LDA on r2SCAN+rVV10 geometries run on freestanding (100)-oriented ZrO₂ thin film 6 cation layers thick, cut from the ferroelectric orthorhombic Pca2_1 phase, Zn-doped in the outermost cation plane, 1 Zr replaced and 1 O removed per 1×2 cell of 51 Å², no adsorbates, polar axis c (remark: not checked against measurements) finished: dissolution energy of wurtzite ZnO in the host, releasing monoclinic ZrO₂ = -0.198 eV per Zn, change in vacuum-level offset upon doping (face nearer the dopants minus far face) = 0.05 eV